Simulation summary

[DFT (PBEsol)] 4H-SiC, zirconium incorporated on the carbon sublattice (Zr_{C}), 4H polytype, quasi-cubic (k) C site, charge +2, Zr relaxed off the site (remark: from a small supercell, whose images affect the defect strongly): Zr self-force constant along the softest principal axis = 10.5 eV/Å², on-site force constant of Zr along the intermediate principal axis = 20.3 eV/Å², Zr self-force constant along the stiffest principal axis = 36.7 eV/Å²
[rev-vdW-DF2] HF adsorbed on Al/Ir-terminated IrAl(110) (remark: this method missed its lab check): adsorption energy E_ads (negative = bound) = -0.27 eV